According to r2SCAN molecular dynamics, the recoil ejection of Si(OH) from the surface of α-cristobalite SiO2(101) with 4.9 single silanols per nm² (25.19 eV center-of-mass recoil of Si(OH) along the outward normal, with its Si atom 1.59 Å below the highest atom and 3 Si-O bonds to the substrate, cell area 1.63 nm², T = 0 K, one trajectory) has a mag. moment on the Si(OH) (atomic spheres, 58.25 fs) of 0.00 μ_B, a mag. moment on the Si(OH) (atomic spheres, 71.58 fs) of 0.03 μ_B and a mag. moment on the Si(OH) (atomic spheres, 86.33 fs) of 0.18 μ_B. At the transition-state theory on rev-vdW-DF2//r2SCAN+rVV10 level, the reaction Si-H* + Mo(C6H6)2 → Si-Mo(C6H6)(C6H6·H)* on Si(100)-(2×1) with H-Si-Si-H surface dimers (one H per dimer atom) (10 Pa gas pressure, 1.18 nm² cell) (remark: this method missed its lab check on sticking probabilities; a lower path may exist; a structure isn't fully relaxed; with estimated vibrations) shows a log10 of the net rate per site in s⁻¹ at 150 °C, for this reaction in the absence of competing ones of -17.6, a log10 of the net rate per site in s⁻¹ at 250 °C, for this reaction in the absence of competing ones of -14.1, a log10 of the net rate per site in s⁻¹ at 350 °C, for this reaction in the absence of competing ones of -11.7 and a log10 of the net rate per site in s⁻¹ at 450 °C, for this reaction in the absence of competing ones of -10.1. According to r2SCAN with HSE06 band edges, the Zn(La) defect in A-type La2O3 (remark: a further charge may be stable; this method missed its lab check) has a highest stable defect charge state of 1 e and a minimum stable charge state of -3 e. At the rev-vdW-DF2 level, the reaction SiCl4* → SiCl3* + Cl* on Si-terminated MnP-type RhSi(011) (axes b < a < c) (remark: this method missed its lab check) shows an activation energy (E_a) relative to the adsorbed reactant state of 0.88 eV and an apparent activation barrier, referenced to the gas-phase reactant of 0.45 eV. According to CCSD(T)//ωB97X-D3(BJ), gas-phase dissociative attachment (e + SeCl(NCO) → NCO + SeCl⁻) (remark: not checked against measurements) has a thermodynamic threshold (T = 0 K) of 0.06 eV. At the ωB97M-V//ωB97X-D3(BJ) level, the gas-phase dissociation GeMeCl⁻ → GeCl + CH3⁻ (remark: not checked against measurements) shows a dissociation energy D_0 of 3.63 eV. According to HSE06 on r2SCAN geometries, an O atom (bonded to 1 In, 1 Ga and 1 Zn; 3.16 Å from the defect) at an O vacancy (charge 0; the missing O was bonded to 3 In and 1 Zn; nearest metals In at 1.4 Å, In at 2.0 Å, In at 2.7 Å, Zn at 2.7 Å and Ga at 3.1 Å) in amorphous InGaZnO4 quenched at 3 K/ps (remark: such values missed their lab check; a learned potential made the glass; it may ionize in a larger cell) has a ¹⁷O C_Q of 4.73 MHz. According to optB88-vdW//rev-vdW-DF2, BHCl2(ads) → BHCl(ads) + Cl(ads) on the Co(0001) surface (remark: not checked against measurements) has a reaction energy with each species adsorbed separately of -0.55 eV. According to optB88-vdW//rev-vdW-DF2, the reaction Ni(tmeda)Cl2* → Ni(CH3N(CH3)CH2CHN(CH3)CH3)Cl2* + H* on Al/Ni-terminated NiAl(110) precovered with 12.2 Al per nm² (1.64 nm² cell, tmeda: tetramethylethylenediamine) (remark: the same calculation in rev-vdW-DF2 missed its lab check on clean surfaces' barriers; the surface itself rearranges; only an estimate, as no saddle converged) has an apparent activation barrier, referenced to the gas-phase reactant of -1.24 eV. At the transition-state theory on HSE06-D3(BJ)//r2SCAN+rVV10 level, the reaction SiH3Cl(g) → SiH2Cl* + H* (dissociative adsorption) at the two atoms of one dimer (bare Ge and bare Ge) on clean Si(001)-2×1 (2.36 nm² cell) (remark: r2SCAN+rVV10 missed its lab check on barriers) shows a log10 of the rate constant in s⁻¹ from the adsorbed state at 800 °C of 9.2 and a log10 of the rate constant in s⁻¹ from the adsorbed state at 1000 °C of 9.6. At the PBE0-D3(BJ)//ωB97X-D3(BJ) level, the gas-phase dissociation HfCl3(OH) → HfCl2(OH) + Cl (remark: not checked against measurements) shows an energy required to break the bond at T = 0 K of 5.22 eV. According to HSE06 on r2SCAN geometries, an O atom (bonded to 1 Ga and 3 Zn; to 3 Zn without the defect; 3.99 Å from the defect) at an O vacancy holding one H (charge -1; as H on metal; the missing O was bonded to 1 Ga and 3 Zn; nearest metals Zn at 1.5 Å, Zn at 1.6 Å, Zn at 1.8 Å, Zn at 2.0 Å and Zn at 3.3 Å) in amorphous Ga-Zn oxide (Ga:Zn = 1:2) (remark: such values missed their lab check; a learned potential made the glass; metals trap two of the electrons, and in HSE06 such forms are almost never as stable as charge +1) has a ¹⁷O C_Q of 2.74 MHz. At the LAK + Landauer transport level, the bcc Mo Σ13(510)[001] symmetric tilt GB with P solute (interstitial solute, 3.95×10¹⁴ atoms/cm²) (remark: the same calculation in r2SCAN missed its lab check on pure metals' clean boundaries; may not be converged) shows a ΔRA relative to the clean boundary of 0.331 fΩ m², an areal resistance of 0.956 fΩ m², a mean electron reflection probability of 53.3 % and a Landauer G/A of 0.5577 ×10¹⁵ S/m². At the r2SCAN+rVV10 level, single Co atom on free-standing ML 1T-TiS2 with a top-bottom S vacancy pair at the shortest possible separation (transition-state structure for through-plane migration across the sheet) (remark: the spin state depends on the k-mesh) shows a local magnetic moment on the Co atom from Hirshfeld partitioning of 1.88 μ_B and a N↑ − N↓ of 2 μ_B. At the harmonic transition-state theory on optB88-vdW//rev-vdW-DF2 level, CHNHC(ads) → CHNC(ads) + H(ads) on the Ru(10-11) surface (remark: the same calculation in rev-vdW-DF2 missed its lab check on barriers) shows a log10 of the rate constant of the forward reaction in s⁻¹ at 200 °C of 3.2, a log10 of the rate constant of the forward reaction in s⁻¹ at 300 °C of 5.0, a log10 of the rate constant of the forward reaction in s⁻¹ at 400 °C of 6.3 and a log10 of the reverse rate constant in s⁻¹ at 300 °C, per site at unit coverages of 2.8. At the r2SCAN + Boltzmann transport with a constant mean free path level, SrIn3 (P63/mmc) (r2SCAN structure) (remark: not checked against measurements) shows an orbital magnetoresistance with the field perpendicular to the current (three-axis average, field × mean free path = 100 T nm) of 3.4 %, an orbital magnetoresistance with the field perpendicular to the current (three-axis average, field × mean free path = 1000 T nm) of 79 %, a three-axis-averaged longitudinal orbital magnetoresistance at Bλ = 100 T·nm of 1.4 % and a three-axis-averaged longitudinal orbital magnetoresistance at Bλ = 1000 T·nm of 23 %. According to r2SCAN, the metal stack of fcc Cu(111), 2 atomic planes of hexagonal close-packed Ru(0001), and fcc Cu(111) (listed from the bottom up, coherent, strained by up to 6.5%, close-packed rows parallel, the two leads aligned) (remark: an idealized interface; a layer is distorted or partly rebuilt) has an interlayer separation d (lower Cu/Ru) of 2.32 Å and a shortest Cu-Ru nearest-neighbor distance between the lower Cu slab and the Ru of 2.55 Å. According to detailed balance with unit sticking on r2SCAN+rVV10//rev-vdW-DF2, CH3Cl/RuSi(110) (CsCl-type, Ru/Si-terminated) (remark: the same calculation in rev-vdW-DF2 missed its lab check on binding energies) has a log10 of the desorption rate constant in s⁻¹ at 200 °C of 9.6, a log10 of the desorption rate constant in s⁻¹ at 300 °C of 10.5 and a log10 of the desorption rate constant in s⁻¹ at 400 °C of 11.1. According to r2SCAN+rVV10, the reaction Ta-O + NH3 → Ta-NH2 + H-O of one molecule with one Ta-O bond in a-Ta2O5 (attack at the Ta of one TaO5 unit, 1.92 Å bond picked for low final-state energy, leaving O shared by 2 Ta with a bridging angle of 153°) (remark: not checked against measurements; a learned potential made the glass; the search is unsure in glasses with a metal) has a pre-reaction complex (PRC) formation energy from the free gas molecule and the empty glass host of -0.81 eV. At the r2SCAN level, Ni segregant at the Ta-terminated Cu(111)/WC-type TaN(0001) coincidence interface (most stable solute position, Γ = 1/0.66 atoms/nm², 4:3 interface supercell, twisted by 30°, TaN lattice strained -0.6% and -0.6%) (remark: an idealized interface, with no sites tried inside the TaN) shows a distance between the nickel solute and its closest copper neighbor of 2.34 Å, a distance between the nickel solute and its closest tantalum neighbor of 2.42 Å, a Bader charge of the Ni solute of -0.32 e, a Hirshfeld-projected local moment on the Ni impurity atom of 0.00 μ_B and a Ni solute Voronoi volume of 12.5 Å3. According to rev-vdW-DF2, free-standing InSe monolayer with an Au adatom (remark: not checked against measurements) has a binding energy of the free neutral atom to the sheet (positive if bound) of 1.34 eV. According to ωB97M-V//ωB97X-D3(BJ), gaseous CrO2Br2 (name: dibromodioxochromium) (remark: not checked against measurements; the double hybrid and the other functionals disagree) has an ionization energy without geometry relaxation of 10.93 eV. According to harmonic transition-state theory on rev-vdW-DF2, Mo(C6H6)(NH3)* → Mo(C6H6)* + NH3* on the Mo/N-terminated β-Mo2N(001) surface (remark: this method missed its lab check on barriers; close to its periodic image, so may depend on the cell's size) has a log10 of the rate constant of the forward reaction in s⁻¹ at 200 °C of 5.9, a log10 of the rate constant of the forward reaction in s⁻¹ at 300 °C of 7.1 and a log10 of the rate constant of the forward reaction in s⁻¹ at 400 °C of 7.9. At the B2GP-PLYP-D3(BJ)//ωB97X-D3(BJ) level, the gas-phase dissociation AlMe2(vinyl) → AlMe2 + C2H3 (remark: not checked against measurements) shows an energy required to break the bond at T = 0 K of 3.90 eV.